Computed values

When the Vac_Mn⁰ defect in B4 Mn1 V1 (Pmmm) (24-atom supercell, elemental reference states) is calculated with GGA-PBEsol (remark: doubtful: it includes the strain energy of another functional's geometry), the defect formation energy is 1.51 eV.
We ran PW91 on the V_Cu⁰ defect in cupric oxide (CuO) (P4₂/mmc) (32-atom simulation cell, Cu-rich chemical potentials) (remark: doubtful: it includes the strain energy of another functional's geometry) and found that its defect formation energy is 1.69 eV.
We ran MACE-MPA-0 (machine-learned potential) on the V_C⁰ defect in rock-salt tantalum carbide (Fm-3m) (32-atom simulation cell, C-rich chemical potentials) and found that its defect formation energy is 0.23 eV.
We ran GGA-PBE on the Pb_Ag⁰ defect (3-fold site) in Ag5 O6 Pb2 (P-31m) (26-atom supercell, elemental reference states) (remark: doubtful: it includes the strain energy of another functional's geometry) and found that its defect formation energy is -0.33 eV.
We ran LDA on the V_Si⁰ defect in ordered Si₀.₅Ge₀.₅ (C2/m) (-1% biaxial strain in the (11-20) plane (cubic {110}), 36-atom supercell, Si-rich conditions) (remark: doubtful) and found that its defect formation energy is 2.88 eV.
When the V_O⁰ defect (14-fold site) in Ge2 In6 O9 Pt1 (Fm-3m) (36-atom supercell, elemental reference states) is calculated with MACE-MPA-0 (machine-learned potential), the defect formation energy is 2.92 eV.
We ran PET-OMAD-S (machine-learned potential) on the Sn_Si⁰ defect (site 1 of 2) in ordered Sn₀.₁Si₀.₄Ge₀.₅ (I-4m2) (30-atom supercell, elemental reference states) and found that its defect formation energy is 0.19 eV.
When the V_Sb⁰ defect (next to 6 Se) in Sb2 Se2 Te1 (R3m) (35-atom supercell, elemental reference states) is calculated with r²SCAN+rVV10 (remark: doubtful: it includes the strain energy of another functional's geometry), the defect formation energy is 1.76 eV.
When a neutral O vacancy (site 2 of 6) in Pb3ZrTi2O9 (P4mm) (30-atom cell, from the pure elements) is calculated with GGA-PBEsol, the defect formation energy is 5.11 eV.
We ran PBE+D3(BJ) on a neutral In-on-Ga antisite in In3GaSe3S (P3m1) (32-atom cell, from the pure elements) and found that its defect formation energy is 0.09 eV.
When a neutral S vacancy in Pb2CdS2Se (P-3m1) (24-atom cell, from the pure elements) is calculated with MACE-MPA-0 (machine-learned potential), the defect formation energy is 1.60 eV.
We ran PET-OMat-S (machine-learned potential) on the V_Ni⁰ defect in nisbite (nickel diantimonide) (24-atom simulation cell, Ni-rich chemical potentials) and found that its defect formation energy is 1.51 eV.
When a neutral N vacancy (next to 3 Ge) in Ge3Si3N8 (R3) (28-atom cell, from the pure elements) is calculated with MACE-MPA-0 (machine-learned potential), the defect formation energy is 1.68 eV.
When a neutral H interstitial in CaN2 (I4/mmm) (24-atom cell, N-rich) is calculated with GGA-PBE, the defect formation energy is 0.86 eV.
When the V_O⁰ defect in a sheet of H2 O2 Zn1 (35-atom supercell, elemental reference states) is calculated with GGA-PBE, the defect formation energy is 3.35 eV.
We ran SevenNet-l3i5 (machine-learned potential) on the Hᵢ⁰ defect in Ca2 N2 Zn1 (I4/mmm) (25-atom supercell, elemental reference states) and found that its defect formation energy is -0.55 eV.
We ran PBEsol+D3(BJ) on the V_S⁰ defect in ordered AlSe₀.₇₅S₀.₂₅ (P3m1) (32-atom supercell, elemental reference states) and found that its defect formation energy is 3.98 eV.
When a neutral Hf-on-Zr antisite in HfZr2TiO8 (I-42m) (24-atom cell, from the pure elements) is calculated with r²SCAN (remark: doubtful: it includes the strain energy of another functional's geometry), the defect formation energy is -0.12 eV.
We ran GGA-PBEsol on a neutral O interstitial in ZrTaB4 (P6/mmm) (24-atom cell, from the pure elements) and found that its defect formation energy is 1.74 eV.
We ran PET-OMat-S+D3(BJ) (machine-learned potential) on a neutral Br vacancy in K4Br3Cl (Im-3m) (32-atom cell, from the pure elements) and found that its defect formation energy is 4.00 eV.
We ran WC on a neutral H interstitial in WIr3O8 (Cmmm) (24-atom cell, from the pure elements) (remark: doubtful: it includes the strain energy of another functional's geometry) and found that its defect formation energy is -0.01 eV.
When the Sb_Al⁰ defect (site 1 of 3) in ordered In₀.₄Al₀.₆Sb₀.₂As₀.₈ (P1) (30-atom supercell, elemental reference states) is calculated with r²SCAN+rVV10 (remark: doubtful: it includes the strain energy of another functional's geometry), the defect formation energy is 2.14 eV.
When a neutral Ga-on-Al antisite in Ga3AlN4 (P3m1) (32-atom cell, from the pure elements) is calculated with GGA-PBE, the defect formation energy is 1.84 eV.
When the Bᵢ⁰ defect in Be5 Zr1 (P6/mmm) (54-atom simulation cell, Zr-rich chemical potentials) is calculated with GGA-PBE, the defect formation energy is 2.23 eV.
When the V_Al⁰ defect (5-fold site) in alumina (Al₂O₃) (R3m) (35-atom simulation cell, O-rich chemical potentials) is calculated with r²SCAN+D3(BJ)-ATM, the defect formation energy is 4.09 eV.
When the Alᵢ⁰ defect in ordered In₀.₄Ga₀.₂Al₀.₄P (Cm) (30-atom supercell, elemental reference states) is calculated with GGA-PBEsol (remark: doubtful), the defect formation energy is 3.13 eV.
We ran PBE+D3(BJ) on a neutral W vacancy (site 2 of 4) in WSSe (Pm) (24-atom cell, from the pure elements) and found that its defect formation energy is 5.44 eV.
When the V_Hf⁰ defect in Hf1 Se6 Ti1 Zr1 (P3m1) (36-atom supercell, elemental reference states) is calculated with PBE+D3(BJ), the defect formation energy is 6.84 eV.
We ran r²SCAN+D4 on the V_Ga⁰ defect in β-gallium nitride (32-atom simulation cell, N-rich chemical potentials) (remark: doubtful: it includes the strain energy of another functional's geometry) and found that its defect formation energy is 6.17 eV.
We ran GGA-PBEsol on the V_Ge⁰ defect (site 2 of 2) in ordered GeS₀.₅Te₀.₅ (Cm) (36-atom supercell under -2% (100) biaxial strain ({0001} of the parent hexagonal lattice), pure-element chemical potentials) and found that its defect formation energy is 0.61 eV.
We ran PET-MAD-S 1.6 (machine-learned potential) on a neutral Pd-on-S antisite in PdS2 (Pbca) (24-atom cell, S-rich) (remark: doubtful: it relaxed to a cell whose proportions differ from the given one's by over 8%) and found that its defect formation energy is 3.04 eV.
When the Cᵢ⁰ defect in C1 Hf3 N2 (P2₁/m) (24-atom supercell, elemental reference states) is calculated with GGA-PBEsol, the defect formation energy is 4.56 eV.